Within rev-vdW-DF2//r2SCAN+rVV10, the reaction C2H5* → H* + C2H4(g) (β-hydride elimination; the group's β H atom goes to a surface P atom that is bonded to its site) at two bonded surface atoms (In-C2H5 and bare P) on otherwise clean 2×2 reconstruction of the InP(111)A face (in-plane supercell area 1.80 nm²) (remark: not checked against measurements; its electronic state is in doubt) is found to have a reaction energy with products at infinite separation of 0.88 eV and a ΔE_rxn (adsorbed products, before desorption) of 0.82 eV. Within RPBE//rev-vdW-DF2, the reaction SiH3CH3* → CH3* + SiH3* on Si-terminated tetragonal MoSi2(112) precovered with 6.5 CH3 per nm² (slab cell with a surface area of 1.24 nm²) (remark: not checked against measurements; the surface itself rearranges; the layer rearranges into a lower form than its reference; the layer rearranges into a higher form than its reference, and a lower one may exist; the layer has a lower arrangement that the search missed; may include a further rebuilding of the surface) is found to have a ΔEr (each adsorbed species calculated separately) of 1.86 eV. the reaction ZrCp2Cl* → ZrCpCl* + (Cp)* on Al-terminated D023-ZrAl3(110) was studied in RPBE//rev-vdW-DF2 (remark: this method puts whole depositions too far uphill), where its ΔEr (each adsorbed species calculated separately) equals -0.22 eV. the conversion of surface-bound CH3OH to surface-bound CH2OH and one H adatom on Ir(111) with acac preadsorbed at an areal density of 1.9 nm⁻² (1.61 nm² cell, acac: acetylacetonate) was studied in optB88-vdW//rev-vdW-DF2 (remark: not checked against measurements), where its ΔEr (each adsorbed species calculated separately) equals -0.08 eV. the reaction CH3C* → CH2C* + H* on Ni/Si-terminated NiSi(010) (axes b < a < c) was studied in r2SCAN+rVV10//rev-vdW-DF2 (remark: not checked against measurements), where its ΔEr (each adsorbed species calculated separately) equals -0.32 eV. the reaction Cu(CH3)* + H* → Cu* + CH4* on Al/Cu-terminated η2-CuAl(001) (axes b < c < a) was studied in r2SCAN+rVV10//rev-vdW-DF2 (remark: this method puts whole depositions too far uphill), where its ΔEr (each adsorbed species calculated separately) equals 0.34 eV. The reaction Si-H + H2S → Si-SH + H2 of one molecule with one Si-H bond in a-Si:H with 10 at.% H (H12Si108 model) (one bond (d = 1.5 Å) picked for its low-lying product, attacked Si with 1 H and 3 Si neighbours, leaving H with 1 Si neighbours) was studied in r2SCAN+rVV10 (remark: this method missed its lab check on reaction energies; a learned potential made the glass; some cells of the glass have a lower form), where its overall reaction energy from the separated molecule and glass to the reacted glass and gaseous by-product (negative if exothermic) equals -0.67 eV. The reaction O-H* + O-Al(OiPr)2* → (O)2Al(OiPr)* + iPrOH (later ligand exchange; following O-H* + Al(OiPr)3 → O-Al(OiPr)2* + iPrOH; the grafted Al is bonded to one O and one OH of the surface) on a-SiO2 at a surface coverage of 4.1 OH/nm² (A_cell = 1.45 nm²) was studied in r2SCAN+rVV10 (remark: not checked against measurements; one patch of a glass that a learned potential made), where its reaction energy ΔE with the products at infinite separation equals 1.79 eV, its energy of reaction to the separated products at the best site found equals 1.46 eV, its reaction energy with the products still adsorbed equals -0.19 eV and its energy of desorption of the volatile reaction product equals 1.99 eV. The reaction Ge-S + HCl → Ge-Cl + H-S of one molecule with one Ge-S bond in a-GeS2 (one scissile bond of 2.34 Å selected for a low-lying transition state, with 2 S around the target Ge and 2 Ge around the leaving S, whose other bond is at 83° to it) was studied in rev-vdW-DF2 on r2SCAN+rVV10 geometries (remark: the same calculation in r2SCAN+rVV10 missed its lab check on reaction energies; a learned potential made the glass), where its reaction energy relative to the gas-phase molecule and the pristine glass (negative = exothermic) equals -0.62 eV. Within RPBE//rev-vdW-DF2, AlCl* → Al* + Cl* bond scission on Al/Rh-terminated RhAl (110) pre-covered with 8.9 O nm⁻² (slab cell with a surface area of 1.01 nm²) (remark: this method puts whole depositions too far uphill; the surface itself rearranges; the layer rearranges into a higher form than its reference, and a lower one may exist; may include a further rebuilding of the surface) is found to have a ΔEr (each adsorbed species calculated separately) of 0.59 eV. The ligand transfer F* + TiCl4 → Cl* + TiFCl3, which hands Cl to a top Al atom (originally bonded to 3 O and 3 F; already with 2 Cl in place of as many F) on fluorinated α-Al2O3(0001) with 15.3×10¹⁴ F/cm² (1.37 nm² slab cell) was studied in ωB97M-V//r2SCAN+rVV10 (remark: not checked against measurements; a surface atom is also pulled from its site; the product has a lower form), where its E_rxn, isolated reactants to isolated products equals 2.24 eV and its energy to desorb the gaseous product equals 1.27 eV. Within rev-vdW-DF2//r2SCAN+rVV10, the reaction AsH2* + H* → AsH* + H2(g) (elimination from an adsorbed fragment; the group's H leaves with the other site's H) at two bonded surface atoms (Ga-AsH2 and Sb-H) on otherwise clean GaSb(110) surface (in-plane supercell area 1.58 nm²) (remark: not checked against measurements) is found to have an E_rxn to the isolated products, best site sampled of 0.10 eV. Within r2SCAN+rVV10//rev-vdW-DF2, the reaction Ru(C2H5)F4* + H* → RuF4* + C2H6* on Al/Ru-terminated RuAl(110) (remark: this method puts whole depositions too far uphill; the energy of spin polarization is rev-vdW-DF2's; the slab's lower magnetic state isn't used) is found to have a ΔEr (each adsorbed species calculated separately) of -0.04 eV. Within RPBE//rev-vdW-DF2, the reaction Cu(P(CH3)3)(acac)* → Cu(acac)* + P(CH3)3* on Al/Cu-terminated θ-CuAl2(101) (acac: acetylacetonate) (remark: this method puts whole depositions too far uphill) is found to have a ΔEr (each adsorbed species calculated separately) of -0.69 eV. the surface reaction Ti(CH3)Cl3* + SiH3* → Ti(CH3)Cl2* + SiH3Cl* on the mixed Si/Ti-terminated C54-TiSi2(131) surface (axes a < b < c) was studied in rev-vdW-DF2 (remark: this method puts whole depositions too far uphill), where its ΔEr (each adsorbed species calculated separately) equals 0.24 eV. the reaction W(cyclo[CCHCHCHCHCH])* → W* + cyclo[CCHCHCHCHCH]* on Si-terminated tetragonal WSi2(112) precovered with 14.5 Si per nm² (slab cell with a surface area of 1.24 nm²) was studied in rev-vdW-DF2 (remark: this method puts whole depositions too far uphill; the surface itself rearranges; the layer rearranges into a higher form than its reference, and a lower one may exist; an adsorbed state may be short-lived; the layer rearranges into a lower form than its reference; the search may have missed a lower arrangement of the layer), where its ΔEr (each adsorbed species calculated separately) equals -0.02 eV. Within r2SCAN+rVV10, the reaction Si-N + HBr → Si-Br + H-N of one molecule with one Si-N bond in a-Si4O5N2 (cleavage of one 1.75 Å bond selected for a low-lying TS, attacked Si coordinated to 2 O and 2 N, departing N to 3 Si at 115° and 129° relative to the cleaved bond) (remark: this method missed its lab check on reaction energies; a learned potential made the glass; the attacked bond doesn't fully break) is found to have a reaction energy relative to the gas-phase molecule and the pristine glass (negative = exothermic) of -0.23 eV. the reaction Co(Cp)* → Co(cyclo[CCHCHCHCH])* + H* on Co/Si-terminated CoSi2(110) was studied in optB88-vdW//rev-vdW-DF2 (remark: this method puts whole depositions too far uphill), where its ΔEr (each adsorbed species calculated separately) equals 0.05 eV. Within RPBE//rev-vdW-DF2, AlF + H → Al + HF (all species adsorbed on Pt(111)) (remark: this method puts whole depositions too far uphill) is found to have a ΔEr (each adsorbed species calculated separately) of 2.28 eV. Within r2SCAN+rVV10, the reaction Si-N + HCl → Si-Cl + H-N of one molecule with one Si-N bond in amorphous Hf2Si2O5N2 (at one 1.7 Å bond picked for a low transition state, with the attacked Si bonded to 3 O and 1 N, and the leaving N to 2 Si and 2 Hf at angles of 88°, 121° and 142° to the bond) (remark: this method missed its lab check on reaction energies; a learned potential made the glass; the search is unsure in glasses with a metal; the attacked bond doesn't fully break) is found to have a reaction energy relative to the gas-phase molecule and the pristine glass (negative = exothermic) of 0.42 eV. Within rev-vdW-DF2, CH3CH2OH* → CH3CH2O* + H* on Rh(111) precovered with 9.9 F/nm² (slab cell with a surface area of 1.01 nm²) (remark: not checked against measurements) is found to have a ΔEr (each adsorbed species calculated separately) of 0.80 eV. The etch step (*Si)(*SiH)SiBr2 → the surface without it + SiBr2(g) (SiBr2 leaving; once the site has reacted with 1 HBr) on Si(110) with a single hydrogen atom chemisorbed on each first-layer silicon atom (A_cell = 1.25 nm²) was studied in HSE06-D3(BJ)//r2SCAN+rVV10 with a ωB97M-V cluster correction (remark: not checked against measurements), where its ΔE to the adsorbed products, before desorption equals 0.76 eV. the reaction Al(CH3CH(CH2)CH3)3Cl* → Al(CH3CH(CH2)CH3)3* + Cl* on Al-terminated NiAl(100) was studied in optB88-vdW//rev-vdW-DF2 (remark: this method puts whole depositions too far uphill), where its ΔEr (each adsorbed species calculated separately) equals -0.28 eV. Within rev-vdW-DF2//r2SCAN+rVV10, the etch step *TiI2 + *I → TiI3(g) (the Ti is an adatom, and takes I from the terrace) on Ti(0001) with 3.4 I per nm² on its terrace (1.19 nm² cell) (remark: not checked against measurements; its electronic state is in doubt; r2SCAN+rVV10's magnetism here may be an artefact) is found to have an E_rxn to the adsorbed product (lowest-energy configuration found) of -0.04 eV. the reaction Ni(tmeda)Cl* + AlH(CH3)2Cl* → Ni(tmeda)(CH3)Cl* + AlH(CH3)Cl* on Al-terminated Ni2Al3(10-11) (tmeda: tetramethylethylenediamine) was studied in rev-vdW-DF2 (remark: this method puts whole depositions too far uphill; a bond is so stretched that an adsorbate may be little more than its pieces), where its ΔEr (each adsorbed species calculated separately) equals 0.27 eV. Within r2SCAN+rVV10, the reaction Y-O + HCl → Y-Cl + H-O of one molecule with one Y-O bond in amorphous Y2O3 (at one 2.19 Å bond picked for a low transition state, with the attacked Y bonded to 6 O, and the leaving O to 3 Y at angles of 113° and 124° to the bond) (remark: this method missed its lab check on reaction energies; a learned potential made the glass; other bonds change too; the search is unsure in glasses with a metal; the molecule falls apart with no barrier; the attacked bond doesn't fully break) is found to have a reaction energy relative to the gas-phase molecule and the pristine glass (negative = exothermic) of -1.22 eV. Within rev-vdW-DF2 on r2SCAN+rVV10 geometries, the reaction Nb-O + NH3 → Nb-NH2 + H-O of one molecule with one Nb-O bond in amorphous Nb2O5 (at one 2.01 Å bond picked as typical, with the attacked Nb bonded to 5 O, and the leaving O to 3 Nb at angles of 105° and 124° to the bond) (remark: the same calculation in r2SCAN+rVV10 missed its lab check on reaction energies; a learned potential made the glass; other bonds change too; the search is unsure in glasses with a metal) is found to have a reaction energy relative to the gas-phase molecule and the pristine glass (negative = exothermic) of 0.45 eV. The etch step (*N)(*O)2Si(OH) + H2O(g) → (*O)2Si(OH)2 + *NH (H2O breaking the Si-N back bond) on amorphous Si2N2O surface with 1.7 NH2/nm², 3.4 OH/nm² and 3.4 NH/nm² (scission of the 1.71 Å bond at the Si with starting bonds Si-O 1.62, 1.63, 1.63 Å and Si-N 1.71 Å, in-plane cell area 1.18 nm²) was studied in rev-vdW-DF2//r2SCAN+rVV10 (remark: not checked against measurements; its edge-sharing tetrahedra may be unusually reactive; one patch of a glass that a learned potential made; one site of one small amorphous model; the surface is metastable, as it has a lower form), where its reaction energy from separated reactants to product equals -0.16 eV. the reaction CoO(tmeda)* → CoO* + tmeda* on Co(0001) (tmeda: tetramethylethylenediamine) was studied in r2SCAN+rVV10//rev-vdW-DF2 (remark: this method puts whole depositions too far uphill), where its ΔEr (each adsorbed species calculated separately) equals 1.09 eV. The reaction Si-O + HCl → Si-Cl + H-O of one molecule with one Si-O bond in a-HfSiO4 (attack on Si bonded to 4 O, cleaving one 1.6 Å bond to O that bridges 2 Si at 130°, site chosen for low product energy) was studied in PBE0-D3(BJ) on r2SCAN+rVV10 geometries (remark: the same calculation in r2SCAN+rVV10 missed its lab check on reaction energies; a learned potential made the glass; the search is unsure in glasses with a metal; the molecule splits at another bond first; the attacked bond doesn't fully break), where its reaction energy relative to the gas-phase molecule and the pristine glass (negative = exothermic) equals -0.69 eV. Within rev-vdW-DF2, Mo(CH2CHCH2)(CO)2(a) → Mo(CO)2(a) + CH2CHCH2(a) on the molybdenum (111) surface (remark: this method puts whole depositions too far uphill) is found to have a ΔEr (each adsorbed species calculated separately) of 0.38 eV. Within r2SCAN+rVV10//rev-vdW-DF2, I* + H2O* → OH* + HI* on Si-terminated Mo5Si3(110) (remark: not checked against measurements) is found to have a ΔEr (each adsorbed species calculated separately) of 0.95 eV.